Computed values

At the MACE-MPA-0+D3(BJ) (machine-learned potential) level, ordered CdGe0.5Si0.5N2 (I-4) shows a bulk modulus K of 159 GPa.
At the PET-OMAD-S (machine-learned potential) level, ordered Mg0.25Cd0.75S0.5Se0.5 (R3m) shows a bulk modulus K of 54 GPa.
According to GFN1-xTB (tight binding), Sn7Ge4Si (P3m1) has a bulk modulus K of 54 GPa.
According to PBEsol, ordered AlP0.8Sb0.2 (R3m) has a bulk modulus K of 77 GPa.
At the r2SCAN level, copper manganese zirconium sulfide (Cu2MnZrS4) (Fmm2) shows a bulk modulus K of 74 GPa.
At the PET-OMat-S (machine-learned potential) level, AuSiAs (R3m) shows a bulk modulus K of 58 GPa.
According to HSE06, V5Ge (Cmmm) has a bulk modulus K of 208 GPa.
At the PBEsol level, lead gallium aluminum selenide (PbGaAlSe4) (P4/nbm) shows a bulk modulus K of 38 GPa.
At the PBEsol level, intermetallic NiCu2Zn (P4/mmm) shows a bulk modulus K of 169 GPa.
At the PBEsol level, Ti2LaSi2N (I4/mmm) shows a bulk modulus K of 118 GPa.
At the PBEsol level, scandium aluminum nitride (ScAl2N3) (I-4m2) shows a bulk modulus K of 179 GPa.
At the SG4 level, scandium zirconium mercury nitride (ScZr2HgN) (P4/mmm) shows a bulk modulus K of 148 GPa.
According to HSE06, IrPtRu2Ni4Si4 (I4mm) (remark: doubtful) has a bulk modulus K of 243 GPa.
According to rVV10, Sn3ZrS7Se (P3m1) has a bulk modulus K of 37 GPa.
At the PET-OMAD-S (machine-learned potential) level, Hg6S5Se (R3m) shows a bulk modulus K of 56 GPa.
At the PBEsol level, Ga5N4Sb (Imm2) shows a bulk modulus K of 121 GPa.
According to PET-OMat-S+D3(BJ) (machine-learned potential), NbAu3SeS2Te (Cm) has a bulk modulus K of 35 GPa.
At the PBEsol level, intermetallic MgZrCo (Cmcm) shows a bulk modulus K of 75 GPa.
At the PET-OMAD-S (machine-learned potential) level, intermetallic Sc6LiCd2Ga3 (Immm) shows a bulk modulus K of 70 GPa.
According to PET-MAD-S 1.6 (machine-learned potential), Hg3S2Se (Imm2) has a bulk modulus K of 51 GPa.
According to PET-OMAD-S (machine-learned potential), Ga7P2AsSb4 (R3m) has a bulk modulus K of 57 GPa.
According to PET-MAD-S 1.6 (machine-learned potential), Zn7Se3Te4 (R3m) has a bulk modulus K of 52 GPa.
At the PBEsol level, scandium niobium oxide (Sc2Nb2O7) (C2/m) shows a bulk modulus K of 135 GPa.
At the PBEsol level, lithium yttrium arsenide (Li3YAs2) (P-3m1) shows a bulk modulus K of 58 GPa.
At the MACE-MPA-0 (machine-learned potential) level, La3O4Br (P4/mmm) shows a bulk modulus K of 52 GPa.
At the r2SCAN+rVV10 level, Sc2SeTe2 (R-3m) shows a bulk modulus K of 33 GPa.
According to LDA, intermetallic IrAgCu2 (P4/mmm) has a bulk modulus K of 214 GPa.
According to PBEsol, Al2InAs2Sb (Pm) has a bulk modulus K of 59 GPa.
According to MACE-MPA-0 (machine-learned potential), InNb4SiC2 (P-6m2) has a bulk modulus K of 166 GPa.
According to rVV10, Pt2HfSSe5 (P3m1) has a bulk modulus K of 44 GPa.
According to r2SCAN, ordered Al1.5Ga0.5Te3 (P1) has a bulk modulus K of 26 GPa.
According to SevenNet-0+D3(BJ) (machine-learned potential), ordered PtZr0.5Ti0.5S2Se2 (C2/m) has a bulk modulus K of 56 GPa.